* monoclinic hafnium(IV) oxide in P2<sub>1</sub>/c, nitrogen–indium complex (N<sub>O</sub>–In<sub>Hf</sub>), charge -1, spin 1/2, on the O site with 3 Hf at a mean 2.08 Å, about C1 symmetry, nucleus: Hf with 6 O at 2.04 to 2.23 Å and 1 N at 2.10 Å, 2.1 Å from the atom with the most spin: DD-PBE0 on HSE06 geometries (remark: this charge is never the stable one; the isotropic part lacks core polarization) ¹⁷⁷Hf Fermi contact hyperfine interaction -25.3 MHz, ¹⁷⁷Hf dipolar HFC A<sub>dip</sub> (A∥ = A<sub>iso</sub> + 2A_dip) 1.06 MHz